When a neutral Te monovacancy (site 7 of 7) in TiMo3STe7 [Pm, No. 6] (24-atom cell) is calculated with BEEF-vdW, the DOS within ~0.4 eV of EF is 0.557 states/eV per atom.

When neutral Al on the Mg site (next to 2 Cu and 10 Mg) in Mg14CuAl [P-6m2, No. 187] (48-atom cell) is calculated with DFT (r2SCAN) (remark: doubtful), the DOS within ~0.4 eV of EF is 0.326 states/eV per atom.

We ran optPBE-vdW on a neutral interstitial H atom in LaNi6Si4 [P-6m2, No. 187] (33-atom cell) and found that its DOS within ~0.4 eV of EF is 0.551 states/eV per atom.

We ran DFT (LDA) on a neutral Au monovacancy (next to 2 Ag, 8 Au and 2 Zr) in ZrAu6Ag [C2/m, No. 12] (32-atom cell) and found that its DOS within ~0.4 eV of EF is 0.414 states/eV per atom.

We ran DFT-PBEsol on Al-site In in Nb2Cr3Al [R-3m, No. 166] (1 in 4) and found that its DOS within ~0.4 eV of EF is 0.665 states/eV per atom.

We ran hybrid DFT (HSE06) on Sn-site Bi in Au2AgIn2Sn [P-4m2, No. 115] (1 in 4) and found that its DOS within ~0.4 eV of EF is 0.309 states/eV per atom.

When O-site P in Ba2PtInO6 [Fm-3m, No. 225] (1 in 24) is calculated with SCAN+rVV10, the DOS within ~0.4 eV of EF is 0.505 states/eV per atom.

We ran HSEsol on a neutral Ti monovacancy in TiIr2Cu [P4/mmm, No. 123] (32-atom cell) and found that its DOS within ~0.4 eV of EF is 0.670 states/eV per atom.

When Pd-site Ag in Fe3Pd4Ni [C2/m, No. 12] (1 in 16) is calculated with DFT (r2SCAN), the DOS within ~0.4 eV of EF is 0.653 states/eV per atom, the spin polarization ratio near the Fermi energy is -62.14 %, the total spin magnetic moment of the cell is 47.22 μB and the largest atomic spin magnetic moment is 3.481 μB.

We ran r2SCAN+rVV10 on Y-site Sr in AlB2-type YB2 (1 in 8) and found that its DOS within ~0.4 eV of EF is 0.318 states/eV per atom.

We ran DFT (r2SCAN) on Zr3PtNiAuZn3 [P3] and found that its DOS within ~0.4 eV of EF is 0.563 states/eV per atom.

When neutral Se on the Ca site in CaLa3Se4 [Pm-3m, No. 221] (32-atom cell) is calculated with DFT (r2SCAN), the DOS within ~0.4 eV of EF is 0.352 states/eV per atom.